Calculated properties

At the r2SCAN+rVV10//rev-vdW-DF2 level, the reaction Ti(N(CH3)2)3(Cp)* → Ti(N(CH3)2)2(Cp)* + N(CH3)2* on N/Ti-terminated TiN(100) (remark: this method puts whole depositions too far uphill) shows a ΔE of reaction with adsorbates at infinite separation of -1.25 eV.

At the RPBE//rev-vdW-DF2 level, the reaction HCHO* → CH2* + O* on Mo(110) precovered with 1.1 PhMe per nm² (1.75 nm² cell) (remark: not checked against measurements) shows a ΔE of reaction with adsorbates at infinite separation of -1.45 eV.

According to rev-vdW-DF2//r2SCAN+rVV10, the ligand transfer O* + SOCl2 → O-SOCl* + Cl*, which hands Cl to a top Hf atom (originally bonded to 5 O) on bare amorphous HfO2 (1.19 nm² cell) (remark: not checked against measurements; one patch of a glass that a learned potential made; other bonds change too) has a reaction energy relative to the separated reactants of -3.18 eV.

At the RPBE//r2SCAN+rVV10 level, the reaction SiH4(g) + NH2* → NH(SiH3)* + H2(g) (exchange with a surface group; the molecule's Si atom gives one of its own H atoms to the leaving group, and takes the surface's) at a surface In atom on InN(0001) with H background coverage around the reaction site (fractional H surface coverage 0.75, In-H at a neighbouring site, slab supercell with 1.30 nm² surface area per side) (remark: not checked against measurements; the surface rearranged as it relaxed) shows an E(separated products) − E(separated reactants) of 0.13 eV.

At the rev-vdW-DF2 on r2SCAN+rVV10 geometries level, the reaction Si-O + H2 → Si-H + H-O of one molecule with one Si-O bond in BSG (Si30B8O72, B:Si = 4:15) (for one representative 1.63 Å Si–O bond, attacked Si coordinated by 4 O, leaving O by 2 Si, Si–O–Si angle 126°) (remark: the same calculation in r2SCAN+rVV10 missed its lab check on reaction energies; the glass is a bond-switching model) shows an overall reaction energy from the free gas molecule and guest-free glass to the product (negative if downhill) of 1.44 eV.

According to optB88-vdW//rev-vdW-DF2, the reaction H2O* → OH* + H* on Ru(0001) precovered with 2.9 CH2CHCH2 per nm² (1.02 nm² cell) (remark: not checked against measurements) has a ΔE of reaction with adsorbates at infinite separation of -0.52 eV.

According to optB88-vdW//rev-vdW-DF2, the reaction CFCCHC(CF2)O* → CF2CCHCCF* + O* on Al/Cu-terminated θ-CuAl2(101) (remark: not checked against measurements; the surface itself rearranges) has a ΔE of reaction with adsorbates at infinite separation of -1.37 eV.

At the optB88-vdW//rev-vdW-DF2 level, the cleavage of C2H4* into CH2CH* and H* on Al/Cu-terminated η2-CuAl(001) (setting with b shortest and a longest) (remark: not checked against measurements) shows a ΔE of reaction with adsorbates at infinite separation of 0.73 eV.

According to r2SCAN+rVV10//rev-vdW-DF2, Al(CH3CH(CH2)CH3)(Me-amd)* → Al(CH3CH(CH2)CH3)* + Me-amd* on the Al/Ru-terminated RuAl(110) surface (Me-amd: N,N'-dimethylacetamidinate) (remark: this method puts whole depositions too far uphill; the slab's lower magnetic state isn't used) has a ΔE of reaction with adsorbates at infinite separation of 0.13 eV.

According to RPBE//rev-vdW-DF2, the cleavage of adsorbed SiN(C(CH3)(NCH3))(CH3) into surface-bound N,N'-dimethylacetamidinate and Si* on the (0001) face of cobalt (Me-amd: N,N'-dimethylacetamidinate) (remark: not checked against measurements) has a ΔE of reaction with adsorbates at infinite separation of 0.60 eV.

At the ωB97M-V//r2SCAN+rVV10 level, the etch step HCl(g) → Cl (on 1 Y) + H (on 1 O) (HCl splitting its H-Cl bond, starting over Y and O) on fluorine-terminated bixbyite-type Y2O3(111) with a F surface density of 9.3 nm⁻² (1.94 nm² slab cell) (remark: not checked against measurements; the surface has many forms, and lower ones may exist) shows a reaction energy relative to the separated reactants of -1.70 eV.

At the optB88-vdW//rev-vdW-DF2 level, the elementary reaction Ta(NH)I3* + H* → Ta(NH)I2* + HI* on ε-TaN(10-11) with N termination (remark: this method puts whole depositions too far uphill; a pose with a barely broken bond is lower) shows a ΔE of reaction with adsorbates at infinite separation of 0.66 eV.

According to RPBE//rev-vdW-DF2, PH* + * → H* + P* on Cu(111), with * a surface site (remark: not checked against measurements) has a ΔE of reaction with adsorbates at infinite separation of -0.05 eV.

According to r2SCAN on r2SCAN+rVV10 geometries, the reaction Al-O + HCl → Al-Cl + H-O of one molecule with one Al-O bond in amorphous-phase Al3O3N (3 typical bonds, averaged) (remark: the same calculation in r2SCAN+rVV10 missed its lab check on reaction energies; a learned potential made the glass; the search is unsure in glasses with a metal; many such bonds gave no path; at some sites the attacked bond doesn't fully break) has an overall reaction energy from the free gas molecule and guest-free glass to the product (negative if downhill) of 2.88 eV.

According to ωB97M-V//r2SCAN+rVV10, the reaction H* + H* → H2(g) (recombinative desorption) at two bonded surface atoms (B-H and N-H) on otherwise clean GaN(10-10) (1.32 nm² cell) (remark: not checked against measurements) has a reaction energy with products at infinite separation of 0.79 eV, a reaction energy with products still adsorbed of 0.68 eV and an energy of desorption of the gaseous product of 0.11 eV.

At the HSE06-D3(BJ)//r2SCAN+rVV10 with a ωB97M-V cluster correction level, the etch step (*C)3Si• + Cl2(g) → (*C)3SiCl + Cl(g) (the dangling bond taking Cl from Cl2) on 4H-SiC(0001) with a monolayer of H (one on each outermost Si atom) (A_cell = 0.98 nm²) (remark: not checked against measurements; its electronic state is in doubt; on the hexagonally stacked one of this polytype's two terraces; without the halogen atom's spin-orbit coupling) shows an energy of the adsorbed products relative to the separated reactants of -2.70 eV.

At the r2SCAN+rVV10 level, the reaction Ga-O + HF → Ga-F + H-O of one molecule with one Ga-O bond in amorphous Ga2O3 (at one 1.78 Å bond picked for a low product, with the attacked Ga bonded to 4 O, and the leaving O to 2 Ga at an angle of 140° to the bond) (remark: this method missed its lab check on reaction energies; a learned potential made the glass; other bonds change too; the search is unsure in glasses with a metal; the molecule falls apart with no barrier; the attacked bond doesn't fully break) shows an overall reaction energy from the free gas molecule and guest-free glass to the product (negative if downhill) of -1.88 eV.

According to rev-vdW-DF2//r2SCAN+rVV10, the etch step (*Ge)SiBr3 → *GeBr + SiBr2(g) (SiBr2 leaving) on (111) surface of germanium with every outermost atom terminated by a single hydrogen atom (A_cell = 1.25 nm²) (remark: not checked against measurements) has a ΔE_rxn to the adsorbed (pre-desorption) products of 1.24 eV.

At the RPBE//rev-vdW-DF2 level, CH3OH(ads) → CH3(ads) + OH(ads) on Al-terminated ZrAl3-type ZrAl3(110) (remark: not checked against measurements) shows a ΔE of reaction with adsorbates at infinite separation of -1.74 eV.

At the HSE06-D3(BJ)//r2SCAN+rVV10 level, the etch step (*Si)GeCl3 + *Si-Cl → *Si-*Si + GeCl4(g), where the two that stay were already bonded before the step (GeCl4 leaving, with a neighbour's Cl; once the site has reacted with 2 Cl2) on Si0.5Ge0.5(100) 2×1 with a single Cl bonded to each dimer atom (Ge site with initial d(Ge–Cl) = 2.17, 2.17, 2.17 Å and d(Ge–Si) = 2.52 Å, 1.22 nm² supercell) (remark: not checked against measurements; includes the strain of a crowded layer; one random arrangement of the alloy; the atom is taken from another neighbour than the equation's) shows an E_rxn to the separated products, best site found of 0.41 eV.

At the optB88-vdW//rev-vdW-DF2 level, CHCHCC(O)CH2CH2CC* + O* → CCHCC(O)CH2CH2CC* + OH* on Ir(100) (remark: not checked against measurements) shows a ΔE of reaction with adsorbates at infinite separation of 0.38 eV.

At the RPBE//rev-vdW-DF2 level, the reaction Si3H8* → SiH3SiH2SiH2* + H* on Ni-terminated δ-Ni2Si(100) (axes b < a < c) precovered with 13.4 Si per nm² (1.05 nm² cell) (remark: not checked against measurements; the surface itself rearranges) shows a ΔE of reaction with adsorbates at infinite separation of -1.39 eV.

At the r2SCAN+rVV10 level, the reaction Al-O + HCl → Al-Cl + H-O of one molecule with one Al-O bond in amorphous Zr2Al2O7 (at one 1.78 Å bond picked for a low transition state, with the attacked Al bonded to 4 O, and the leaving O to 1 Al and 2 Zr at angles of 93° and 104° to the bond) (remark: this method missed its lab check on reaction energies; a learned potential made the glass; other bonds change too; the search is unsure in glasses with a metal; the molecule falls apart with no barrier; the attacked bond doesn't fully break) shows an overall reaction energy from the free gas molecule and guest-free glass to the product (negative if downhill) of -0.10 eV.

At the RPBE//rev-vdW-DF2 level, dissociation of adsorbed O2 into 2 adsorbed O on Rh(111) precovered with 1.9 MeCp per nm² (slab cell with a surface area of 1.57 nm²) (remark: not checked against measurements) shows a ΔE of reaction with adsorbates at infinite separation of -2.55 eV.

At the optB88-vdW//rev-vdW-DF2 level, CH3I* → CH3* + I* on Si-terminated ZrSi2(021) (c < a < b) (remark: not checked against measurements) shows a ΔE of reaction with adsorbates at infinite separation of -2.12 eV.

At the rev-vdW-DF2 level, the decomposition of Si3H8* to SiH3SiH2SiH2* + H* over Ni/Si-terminated NiSi(111) in the presence of coadsorbed PF3 (2.6 nm⁻²) (slab cell with a surface area of 1.16 nm²) (remark: not checked against measurements; an adsorbed state may be short-lived) shows a ΔE of reaction with adsorbates at infinite separation of -1.25 eV.

At the r2SCAN+rVV10//rev-vdW-DF2 level, the reaction AlH2(dmap)* → AlH(dmap)* + H* on Al-terminated Ni2Al3(10-11) (dmap: 1-dimethylamino-2-propoxide) (remark: this method puts whole depositions too far uphill) shows a ΔE of reaction with adsorbates at infinite separation of 0.25 eV.

At the r2SCAN+rVV10//rev-vdW-DF2 level, the surface reaction SiBr3CH3* → SiBr3* + CH3* on the Si termination of TiSi(210) indexed with b < c < a (remark: not checked against measurements) shows a ΔE of reaction with adsorbates at infinite separation of -0.66 eV.

According to rev-vdW-DF2//r2SCAN+rVV10, the reaction O-H* + (O)2HfCl2* → (O)3HfCl* + HCl (later ligand exchange; following O-H* + HfCl4 → O-HfCl3* + HCl and then O-H* + O-HfCl3* → (O)2HfCl2* + HCl; the grafted Hf is bonded to two O and one OH of the surface) on hydroxylated α-Al2O3(0001), with 15.3 bridging OH per nm² (1.37 nm² cell) (remark: not checked against measurements; may be largely strain) has a reaction energy with products at infinite separation of 2.21 eV, a reaction energy with products still adsorbed of 1.81 eV and an energy of desorption of the gaseous product of 0.40 eV.

According to r2SCAN+rVV10, the etch step *TaF + *F → TaF2(g) (the Ta is an adatom, and takes F from the terrace) on Ta(110) with its terrace covered by 3.3 F per nm² (1.23 nm² slab cell) (remark: not checked against measurements; the open-shell product is less sure) has an overall reaction energy to the desorbed products of 4.90 eV, a ΔE_des of the gaseous product of 4.71 eV and an energy to desorb the gaseous product from its lowest-energy adsorbed form found of 5.38 eV.

At the HSE06-D3(BJ)//r2SCAN+rVV10 level, the ligand transfer F* + SiF2Cl2 → Cl* + SiF3Cl, which hands Cl to a top La atom (originally bonded to 9 F) on LaF3(0001) (1.33 nm² slab cell) (remark: not checked against measurements; other bonds change too) shows a ΔE_reaction, most strongly bound state found to noninteracting products of 0.84 eV.

At the RPBE//r2SCAN+rVV10 level, the etch step (*N)2(*NH)Si(NH2) + HF(g) + NH3(g) → (*N)(*NH)SiF(NH2) + *NH + NH3(g) (HF breaking the Si-N back bond (to *N), with NH3 as the proton's relay) on amorphous Si3N4 surface terminated with 4.3 NH2 and 4.3 NH per nm² (initial d(Si-N) = 1.71, 1.71, 1.81, 1.85 Å at the reacting Si, 1.81 Å bond broken, cell area 1.16 nm²) (remark: not checked against measurements; its edge-sharing tetrahedra may be unusually reactive; one patch of a glass that a learned potential made; one site of one small amorphous model; the surface is metastable, as it has a lower form) shows a net energy change from isolated reactants to isolated products of 0.71 eV and an energy of the adsorbed products relative to the separated reactants of 0.54 eV.